{"compound": "orthorhombic ordered Hg0.5Zn0.5S0.5Se0.5", "space_group": "Pmm2", "method": "PBE", "mean atomic volume [A^3/atom]": 25.1}
{"compound": "tetragonal PbSe5Sn4", "space_group": "I4/mmm", "method": "PET-OMAD-S (machine-learned potential)", "C44 [GPa]": 9.44, "Hill-averaged Poisson ratio": 0.308, "isotropic aggregate V_P [km/s]": 3.442, "shear sound speed (polycrystalline) [km/s]": 1.812, "Debye temperature derived from elastic moduli [K]": 201.7}
{"compound": "trigonal ordered In0.5Al0.5N", "space_group": "P3m1", "observed": "In0.5Al0.5N (alloy, wurtzite, P63mc): optical gap 2.56 eV (film, sputtered on sapphire, degenerate n-type 10^20-10^21 cm-3, Burstein-Moss shifted)", "method": "GW (G₀W₀@PBE)", "calculated band gap [eV]": 1.91}
{"compound": "B3 zinc(II) oxide", "system": "-1.5% biaxial strain parallel to (110)", "method": "PET-OMat-S (machine-learned potential)", "lowest zone-center optical phonon frequency (negative if imaginary) [1/cm]": 369.5}
{"compound": "AgCu2Sn", "space_group": "Pm", "method": "SCAN", "calculated band gap [eV]": 0.00}
{"compound": "monoclinic Al2AsGa4P5", "space_group": "Cm", "system": "+2% biaxial strain parallel to (001)", "method": "PBEsol", "harmonic average of the effective mass of holes over crystal directions [mₑ]": 0.282, "E(ε) − E(0) [meV atom⁻¹]": 7.381, "mean in-plane stress σ_∥ (positive = tensile) [GPa]": 2.884}
{"compound": "HgZnBr4", "system": "sheet, on the lattice of CdZnBr4", "method": "MS2", "calculated band gap [eV]": 2.29}
{"compound": "trigonal CaCl6PbSn", "space_group": "P312", "method": "PBEsol", "remark": "doubtful", "ε_∞ (isotropic average)": 3.933, "direction-averaged n(0)": 1.983}
{"compound": "delta′-dititanium nitride", "system": "-0.75% biaxial strain parallel to (001)", "method": "PET-OMat-S (machine-learned potential)", "E(ε) − E(0) [meV atom⁻¹]": 2.132, "mean in-plane stress σ_∥ (positive = tensile) [GPa]": -3.612}
{"compound": "cubic F3NbRb", "space_group": "Pm-3m", "method": "PBE", "a [Å]": 4.356, "mass density [g/cm^3]": 4.728, "average distance from each atom to its closest neighbor [Å]": 2.358, "shortest Rb–neighbor distance in the first coordination shell [Å]": 3.080, "first-shell Rb bond distance (max.) [Å]": 3.080}
{"compound": "tetragonal ordered Zr0.5Ti0.5O2", "space_group": "P-4m2", "system": "under an applied pressure of 5 GPa", "method": "r2SCAN", "mean atomic volume [A^3/atom]": 10.3}
{"compound": "rhombohedral ordered ScCl1.5Br1.5", "space_group": "R3", "method": "SevenNet-0+D3(BJ) (machine-learned potential)", "mean atomic volume [A^3/atom]": 27.5}